| Formula | Symmetry | System | Functional | Result |
|---|---|---|---|---|
| B1 NaI | - | - | MS2 | hole conductivity effective mass (directional harmonic mean) 0.846 m_e |
| Nb3Ta2C5 | R-3m | +1% biaxial strain in the (0001) plane | PBE | atomic volume 11.4 Å^3/atom |